crystal; space group; method; result
Ir₅Ge₇(2 1 1) slab; I4mm; RPBE; "DFT (RPBE) adsorption energy for H* -0.64 eV; *OH adsorption energy ΔE from RPBE 0.01 eV; RPBE adsorption energy of H relative to that of OH -0.65 eV"
chalcopyrite SnMgP₂; -; HSE06 hybrid DFT; ΔE_f -0.4 eV/atom
In₂MnZn₄Te₈; I4̄m2; r²SCAN+rVV10; "modulus of rigidity 19 GPa; Young's modulus 50 GPa"
Mn2Ru3Al6; I4/mmm; r2SCAN meta-GGA; "largest local moment 3.10 Bohr magnetons; net magnetization 0.00 T; magnitude of the spin polarization at the Fermi level 0.00 %; energetic preference for ferromagnetism over the lowest-lying alternative ordering -60 meV per magnetic atom"